Calculated properties

Compound; Case; Method; Remark; ⁶⁷Zn quadrupole coupling C_Q (eQV_zz/h) [MHz]; Electric-field-gradient (EFG) asymmetry η
non-crystalline InGaZnO4; "Zn atom (bonded to 4 O; 3.41 Å from the defect) at interstitial H (charge -1; as a hydroxyl; nearest metals Zn at 2.4 Å, Ga at 2.7 Å, In at 2.8 Å, In at 2.9 Å and Zn at 3.3 Å)"; DFT-r2SCAN; "such values missed their lab check; a learned potential made the glass; metals trap two of the electrons, and in HSE06 such forms are almost never as stable as charge +1; includes a lasting rearrangement of the glass"; -15.2; 0.41